DFT results

Calculations on a ~10 Å melt-quenched Ta2N barrier between hcp Ru(0001) contacts (mean of 3 small samples, listed from the bottom up, close-packed rows parallel) with r²SCAN (remark: this method missed its lab check; a learned potential made the glass; the film is partly ordered; it has moments that may be an artifact) yield a rigid work of separation (at the weakest rigid cut) of 4.94 J/m² and a relaxed work of separation (at the weakest rigid cut) of 3.39 J/m².

Calculations on the Si-terminated fluorite CoSi2(111) / about 5 Å of melt-quenched TaN / Si-terminated fluorite CoSi2(111) junction (the lowest in energy of 3 small samples, listed from the bottom up, close-packed rows parallel, the two leads aligned) with GGA-PBEsol (remark: the same calculation in r2SCAN missed its lab check; a learned potential made the glass; the film has reacted with the leads) yield a rigid work of separation (at the weakest rigid cut) of 3.52 J/m², a relaxed work of separation (at the weakest rigid cut) of 2.52 J/m², a rigid work of separation (between the lower CoSi2 and the TaN) of 3.52 J/m² and a rigid work of separation (between the TaN and the upper CoSi2) of 4.29 J/m².

Calculations on the C54 TiSi2(001) / about 10 Å of melt-quenched TiN / C54 TiSi2(001) junction (the lowest in energy of 3 small samples, listed from the bottom up, close-packed rows parallel, with a the shortest axis and c the longest) with r²SCAN (remark: this method missed its lab check; a learned potential made the glass) yield a rigid work of separation (at the weakest rigid cut) of 3.38 J/m², a rigid work of separation (between the lower TiSi2 and the TiN) of 3.38 J/m² and a rigid work of separation (between the TiN and the upper TiSi2) of 5.22 J/m².

With RPBE, we obtain for the bcc Mo(110) / about 4 Å of melt-quenched Mo2O5 / bcc Mo(110) junction (the lowest in energy of 3 small samples, listed from the bottom up, close-packed rows parallel) (remark: the same calculation in r2SCAN missed its lab check; a learned potential made the glass; the film has reacted with the leads) a rigid work of separation (at the weakest rigid cut) of 2.49 J/m², a rigid work of separation (between the lower Mo and the Mo2O5) of 6.71 J/m² and a rigid work of separation (between the Mo2O5 and the upper Mo) of 5.34 J/m².

Calculations on fcc Cu(111) / ≈10 Å melt-quenched a-Ta3SiN2 / fcc Cu(111) (the lowest in energy of 3 small samples, listed from the bottom up, close-packed rows parallel, the two leads twinned) with r²SCAN (remark: this method missed its lab check; a learned potential made the glass) yield a rigid work of separation (at the weakest rigid cut) of 2.78 J/m², a relaxed work of separation (at the weakest rigid cut) of 2.29 J/m², a rigid work of separation (between the lower Cu and the Ta3SiN2) of 2.78 J/m² and a rigid work of separation (between the Ta3SiN2 and the upper Cu) of 3.19 J/m².

With RPBE, we obtain for fcc Cu(111) / ≈10 Å melt-quenched a-Ta2ON / fcc Cu(111) (the lowest in energy of 3 small samples, listed from the bottom up, close-packed rows parallel, the two leads twinned) (remark: the same calculation in r2SCAN missed its lab check; a learned potential made the glass) a rigid work of separation (at the weakest rigid cut) of 2.06 J/m², a relaxed work of separation (at the weakest rigid cut) of 1.82 J/m², a rigid work of separation (between the lower Cu and the Ta2ON) of 2.71 J/m² and a rigid work of separation (between the Ta2ON and the upper Cu) of 3.56 J/m².

With r²SCAN, we obtain for the body-centred cubic Mo(110) / melt-quenched TaN / body-centred cubic Mo(110) structure with a TaN thickness near 5 Å (mean of 3 small samples, listed from the bottom up, close-packed rows parallel) (remark: this method missed its lab check; a learned potential made the glass; the film has reacted with the leads; it has moments that may be an artifact) a rigid work of separation (at the weakest rigid cut) of 5.50 J/m² and a relaxed work of separation (at the weakest rigid cut) of 3.86 J/m².

With RPBE, we obtain for a ~10 Å melt-quenched TiN barrier between hcp Ru(0001) contacts (the lowest in energy of 3 small samples, listed from the bottom up, close-packed rows parallel) (remark: the same calculation in r2SCAN missed its lab check; a learned potential made the glass) a rigid work of separation (at the weakest rigid cut) of 3.40 J/m², a relaxed work of separation (at the weakest rigid cut) of 1.24 J/m², a rigid work of separation (between the lower Ru and the TiN) of 3.92 J/m² and a rigid work of separation (between the TiN and the upper Ru) of 3.40 J/m².

Calculations on the CsCl-type NiAl(110) / about 10 Å of melt-quenched Ta3SiN2 / CsCl-type NiAl(110) junction (the lowest in energy of 3 small samples, listed from the bottom up, close-packed rows parallel) with r²SCAN (remark: this method missed its lab check; a learned potential made the glass) yield a rigid work of separation (at the weakest rigid cut) of 3.57 J/m², a relaxed work of separation (at the weakest rigid cut) of 2.81 J/m², a rigid work of separation (between the lower NiAl and the Ta3SiN2) of 3.69 J/m² and a rigid work of separation (between the Ta3SiN2 and the upper NiAl) of 3.93 J/m².

With GGA-PBEsol, we obtain for the fcc Ir(111) / about 10 Å of melt-quenched TaN / fcc Ir(111) junction (the lowest in energy of 3 small samples, listed from the bottom up, close-packed rows parallel, the two leads aligned) (remark: the same calculation in r2SCAN missed its lab check; a learned potential made the glass; the film is partly ordered) a rigid work of separation (at the weakest rigid cut) of 4.09 J/m², a relaxed work of separation (at the weakest rigid cut) of 3.90 J/m², a rigid work of separation (between the lower Ir and the TaN) of 6.82 J/m² and a rigid work of separation (between the TaN and the upper Ir) of 6.88 J/m².

With r²SCAN, we obtain for fcc Cu(111) / ≈10 Å melt-quenched a-W5Si3 / fcc Cu(111) (mean of 3 small samples, listed from the bottom up, close-packed rows parallel, the two leads twinned) (remark: this method missed its lab check; a learned potential made the glass) a rigid work of separation (at the weakest rigid cut) of 3.05 J/m² and a relaxed work of separation (at the weakest rigid cut) of 2.71 J/m².

Calculations on cleavage fracture on (111) planes in ZrC (zirconium carbide) (#225) (cut between atomic planes 1.36 Å apart, with Zr outermost on one side and C on the other) with RPBE on rescaled r2SCAN geometries (remark: not checked against measurements) yield a rigid work of separation (both faces together, unrelaxed) of 9.73 J/m² and a peak traction (in rigid separation, estimated at r2SCAN's peak opening) of 59.7 GPa.